## ligand-exchange pathway from TaHI4 + BH3 to TaH2I3 + BH2I in the gas phase
collision-limit rate theory on PW6B95-D3(BJ)//ωB97X-D3(BJ) results
remark: not checked against measurements; no saddle was found, and the real rate may be far lower; the pair may be trapped as a complex
decadic logarithm of an upper limit on the reaction rate constant in cm³ per molecule per second at 100 °C in the high-pressure limit: -17.4
decadic logarithm of an upper limit on the reaction rate constant in cm³ per molecule per second at 200 °C in the high-pressure limit: -15.4
decadic logarithm of an upper limit on the reaction rate constant in cm³ per molecule per second at 300 °C in the high-pressure limit: -14.0
decadic logarithm of an upper limit on the reaction rate constant in cm³ per molecule per second at 400 °C in the high-pressure limit: -13.1

## amorphous In-Ga oxide (In:Ga = 1:5), Ga atom (with a share of the trapped electrons; neighbours O at 1.90, 1.92 and 1.98 Å; nearest metal Ga at 2.54 Å; 2.54 Å from the defect) at interstitial H (charge -1; as a hydroxyl; nearest metals Ga at 2.4 Å, Ga at 2.5 Å, Ga at 2.5 Å, Ga at 2.7 Å and Ga at 2.8 Å)
DFT-r2SCAN results
remark: not checked against measurements; a learned potential made the glass; metals trap two of the electrons, and in HSE06 such forms are almost never as stable as charge +1; without the cell's charged background, about 0.2 eV higher per unit of positive charge; with the core hole its sign may differ
Ga 1s binding energy shift without final-state effects, relative to the Ga average in the defect-free film: 0.11 eV
initial-state ΔBE(Ga 1s) vs. the same atom without the defect: 0.60 eV

## polar orthorhombic (Pca21) HfO2 with Sc on 6.25% of the cation sites and compensating vacancies on 1.56% of the O sites, clamped to the polar phase's (001) plane at -1% biaxial strain, in its own lowest orientation, one quasi-random Hf30Sc2O63 cell
HSE06 on r2SCAN+rVV10 geometries results
remark: not checked against measurements
HOMO energy relative to the polar Pca2_1 film, anion-aligned: 0.00 eV
conduction-band offset relative to the polar Pca21 film (anion-aligned): 0.00 eV

## monoclinic HfO2 [#14], defect pair of a Sn atom occupying a Hf lattice site and a Ba atom occupying a Hf lattice site (SnHf–BaHf), in its lowest form at each charge
DFT-HSE06 results
remark: the supercell may bias an open shell's anisotropy; not checked against measurements
P_min (q = -1, EF at VBM), lowest principal value of the elastic dipole tensor Pij (P > 0 for expansion): 19.1 eV
elastic dipole tensor, middle principal component, q = -1, EF at VBM, positive if the defect expands the lattice: 24.5 eV
largest principal value of the elastic dipole tensor in charge state -1 with the Fermi level at the VBM (positive for lattice expansion): 37.3 eV

## zinc-blende GaAs [F-43m], Ga on As's site next to Si on As's site, charge 0, spin 1/2, about C1 symmetry, nucleus: Si with 4 Ga at 2.36 to 2.45 Å, part of the defect, 4.09 Å from the atom with the most spin
DD-PBE0 on HSE06 geometries results
remark: sensitive to the k-mesh; the isotropic part lacks core polarization
²⁹Si isotropic hyperfine coupling constant: -0.26 MHz
²⁹Si dipolar hyperfine coupling T (A∥ = a_iso + 2T): -1.51 MHz

## amorphous In-Zn oxide (In:Zn = 1:3), Zn atom (bonded to 4 O; 3.19 Å from the defect) at interstitial H (charge -1; as H on metal; nearest metals Zn at 1.6 Å, Zn at 1.7 Å, Zn at 2.8 Å, Zn at 3.1 Å and Zn at 3.2 Å)
HSE06 on r2SCAN geometries results
remark: such values missed their lab check; a learned potential made the glass; usually not the lowest form at this charge; includes a lasting rearrangement of the glass
⁶⁷Zn quadrupolar coupling constant C_Q: 11.9 MHz

## a-InGaZnO (In:Ga:Zn = 1:4:1), O atom (bonded to 1 In, 1 Ga and 2 Zn; 3.26 Å from the defect) at an O vacancy (charge 0; the missing O was bonded to 3 Ga; nearest metals Ga at 1.2 Å, Ga at 1.7 Å, Ga at 3.0 Å, Zn at 3.1 Å and Ga at 3.5 Å)
LAK on r2SCAN geometries results
remark: such values missed their lab check; a learned potential made the glass
C_Q (e²qQ/h) of ¹⁷O: 3.79 MHz

## amorphous In-Zn oxide (In:Zn = 1:1), O atom (neighbours Zn at 1.96 Å (which has 4 O), Zn at 1.98 Å (4 O), In at 2.09 Å (5 O), In at 2.28 Å (6 O)), defect-free, quenched sample 7, 1 eV broadening, energy scale calibrated to ZnO's measured peak
LAK with a full core hole on r2SCAN geometries results
remark: not checked against measurements; a learned potential made the glass
O K-edge σ_abs at peak 1 of 3: 0.85 Mb
σ_peak (O K-edge, 2nd of 3 peaks): 0.94 Mb
σ_peak (O K-edge XAS, peak 3 of 3): 0.43 Mb